Computed values

When the initial uptake of tricarbonyl(trimethylenemethane)ruthenium after the inhibitor aniline (100 Pa; a layer with a one-molecule gap in each cell wherever it stays) on clean Ru(0001) surface versus an a-Al₂O₃ surface with 7.2 OH groups per nm² (precursor pressure of 10 Pa) is calculated with transition-state theory on r2SCAN+rVV10 (no better than guessing on published processes) (remark: this method missed its lab check on sticking probabilities; first steps on ideal surfaces, not a film's selectivity; one patch of a glass that a learned potential made; the limits are for a further step that takes 1 s or no time; the slab has a lower form; this approach missed its lab check on selectivity; uptake on Ru(0001) may be too high), the lower limit of log_10[R_uptake(Ru(0001))/R_uptake(Al₂O₃)] at 150 °C is 8.6 and the upper limit of the common logarithm of the uptake rate on Ru(0001) divided by that on Al₂O₃, 150 °C is 10.9.